Calculated properties

We ran DFT (PBEsol) on RhPd5 in P4/mmm and found that its lowest optical phonon at the zone centre (negative if imaginary) is 73.42 cm⁻¹.